First-principles data

Fe<sub>4</sub>Bi<sub>3</sub>LaO<sub>12</sub> (Pm), neutral V<sub>Bi</sub> defect (site 2 of 3), supercell size: 40 atoms by PBEsol+DMFT → maximum dynamically screened moment of a d shell in the paramagnetic state 4.426 Bohr magnetons, maximum short-time (τ = 0) d-shell moment 4.492 Bohr magnetons
ordered ZrS<sub>0.4</sub>Se<sub>1.6</sub> (C2/m), neutral V<sub>Se</sub> defect (site 4 of 4), supercell size: 30 atoms by rVV10 (remark: doubtful: the moment doesn't fit the electron count, so bands are partly filled on this k-mesh) → net spin magnetic moment per cell 0.999 Bohr magnetons, maximum local spin moment 0.106 Bohr magnetons
NbTiO<sub>4</sub> (100) surface (Pmma), thickness t = 7.8 Å by hybrid DFT (HSE06) (remark: doubtful) → computed band gap 0.78 eV
HfZr3Ta2N6 (Cm), O substituting for N (next to 2 Hf, 2 Ta and 2 Zr), 1 in 18 by hybrid DFT (HSE06) (remark: doubtful: it includes the strain energy of another functional's geometry) → ΔE<sub>sub</sub> -1.10 eV
K<sub>2</sub>CsCl<sub>3</sub> (Immm) by r²SCAN+SOC (remark: doubtful: it includes the strain energy of another functional's geometry) → formation energy per atom -2.22 eV per atom
Au<sub>3</sub>Pd (P6<sub>3</sub>/mmc), Co<sub>Pd</sub> defect, 1/6 substitution by DFT (r2SCAN) → net spin magnetic moment per cell 2.127 Bohr magnetons, maximum local spin moment 2.090 Bohr magnetons
Nb<sub>2</sub>MnGe (Ama2) by PET-OMat-S (machine-learned potential) → polycrystalline shear modulus in the Voigt-Reuss-Hill approximation 74.34 GPa, Young's modulus (Voigt–Reuss–Hill average) 195.2 GPa, maximum zone-centre vibrational frequency of the computational cell 310.7 cm⁻¹, Mn<sub>3</sub>Ge–Nb<sub>3</sub>Ge mixing energy (Pm-3n endmembers as reference) 27.04 meV/atom, Poisson's ratio from the Hill-averaged bulk and shear moduli 0.313, polycrystalline P-wave velocity 5.702 km/s
Zn<sub>2</sub>Au<sub>2</sub>Mg<sub>3</sub> (Cmmm), neutral V<sub>Au</sub> defect, supercell size: 28 atoms by hybrid DFT (HSE06) → DOS within ~0.4 eV of E<sub>F</sub> 0.248 states/eV per atom
Ge<sub>4</sub>Si<sub>5</sub>C<sub>3</sub> (P3m1), neutral Ge<sub>C</sub> defect (site 2 of 3), supercell size: 36 atoms by HSE12s → DOS within ~0.4 eV of E<sub>F</sub> 0.114 states/eV per atom
ordered AuInTe<sub>0.25</sub>Se<sub>1.75</sub> (Pm) by DFT (r2SCAN) → formation energy per atom -0.45 eV per atom
Yb2Pd5Pt (I4/mmm) by DFT (r2SCAN) → K<sub>0</sub> 137 GPa
BaSrAgSbO6 (I-4) by PBEsol+D3(BJ) → Debye temperature from elastic constants 352.3 K
Al<sub>2</sub>Zn<sub>2</sub>MgBa (P-3m1), Ga<sub>Zn</sub> defect, 1/8 substitution by BEEF-vdW → DOS within ~0.4 eV of E<sub>F</sub> 0.474 states/eV per atom
FeNi5 (Amm2), neutral Ni vacancy (site 1 of 5), 36-atom cell by DFT-PBEsol → average displacement of first-nearest-neighbor atoms away from the defect site -0.028 Å, maximum displacement of a host atom from its unrelaxed position 0.037 Å
PdLaSi (11-20) surface (P6<sub>3</sub>/mmc), thickness t = 4.2 Å by HSE12s → computed band gap 0.00 eV
BiAg<sub>5</sub>Mg<sub>4</sub> (P4/mmm), Pb<sub>Bi</sub> defect, 1/4 substitution by SG4 (remark: doubtful) → DOS within ~0.4 eV of E<sub>F</sub> 0.274 states/eV per atom